DFT results

Calculations on P42/nmc-phase ZrO2 whose cation sites are 12.5% Gd and whose O sites are 3.12% vacant, the vacancies compensating the dopant (polar-phase (001) in-plane lattice, ε∥ = +2%, this phase in its lowest-energy epitaxial orientation, single quasirandom Zr28Gd4O62 supercell) with PBEsol (remark: the same calculation in r2SCAN+rVV10 missed its lab check; the tetragonal cell is distorted, and is tetragonal only on average) yield an εr^S (static, mean) of 20.8, a zero-frequency out-of-plane permittivity, strain-clamped, with in-plane fourfold axis of 22.4, a lowest eigenvalue of the clamped static dielectric tensor of 17.5, an intermediate principal value of the clamped static dielectric tensor of 22.2 and a largest eigenvalue of the static dielectric tensor at fixed strain of 22.8.
With r2SCAN, we obtain for tetragonal P42/nmc Hf0.5Zr0.5O2 with Y and Mo substituting 12.5% and 6.25% of the cations, respectively (fully relaxed Hf13Zr13Y4Mo2O64 supercell, one special quasi-random structure) (remark: the same calculation in r2SCAN+rVV10 missed its lab check; the tetragonal cell is distorted, and is tetragonal only on average) an εr^S (static, mean) of 35.1, a lowest eigenvalue of the clamped static dielectric tensor of 23.2, an intermediate principal value of the clamped static dielectric tensor of 39.0 and a largest eigenvalue of the static dielectric tensor at fixed strain of 42.9.
Calculations on a B1-MgO/B1-CaO (111) superlattice (3/1 cation-layer stacking, stress-free R-3m structure, apc ≤ bpc ≤ cpc, monodomain, fixed strain, T = 0 K) with PBEsol (remark: not checked against measurements; r2SCAN+rVV10 misses the rise in permittivity seen in real (Be,Mg)O films) yield a mean static relative permittivity of 12.1, an out-of-plane static dielectric constant of 12.1, an εa(0) of 12.1, a static permittivity in the b direction of 12.1 and a static relative permittivity along the c axis of 12.1.
Calculations on tetragonal P42/nmc Hf0.5Zr0.5O2 with La and W substituting 6.25% and 3.12% of the cations, respectively (fully relaxed Zr15Hf14La2WO64 supercell, one special quasi-random structure) with r2SCAN (remark: the same calculation in r2SCAN+rVV10 missed its lab check) yield an εr^S (static, mean) of 44.2, a lowest eigenvalue of the clamped static dielectric tensor of 23.4, an intermediate principal value of the clamped static dielectric tensor of 51.2 and a largest eigenvalue of the static dielectric tensor at fixed strain of 58.1.
Calculations on polar orthorhombic (Pca21) ZrO2 with Y on 6.25% of the cation sites and H on 3.12% of the anion sites (fully relaxed Zr30Y2O62H2 supercell, one special quasi-random structure) with LDA yield an εr^S (static, mean) of 24.3, a static k value along the long a-axis at fixed strain of 20.7, a static dielectric constant along b at fixed strain of 25.8 and a static dielectric constant parallel to the polarization axis c at constant strain of 26.3.